## Ti4PAsBiSb (space group P2/m), +3% biaxial strain in the (001) plane, other dimensions held
HISS+SOC results
density of states within about 0.2 eV of the Fermi energy: 0.385 states/eV per atom
ΔE vs. the undeformed cell: 26.12 meV per atom
average in-plane stress (tensile positive): 6.984 GPa

## Ti$_2$MoAl$_2$ (space group No. 12)
MS0 results
density of states within about 0.2 eV of the Fermi energy: 0.661 states/eV per atom

## Mo$_4$GaC$_2$As (space group No. 187), fixed V$_4$GaC$_2$As cell
optB88-vdW results
density of states within about 0.2 eV of the Fermi energy: 0.559 states/eV per atom

## Y5SbP4 (space group Immm), +6.75% shear strain between [010] and [001]
HSE results
density of states within about 0.2 eV of the Fermi energy: 0.082 states/eV per atom
ΔE vs. the undeformed cell: 15.06 meV per atom
shear stress component: 2.949 GPa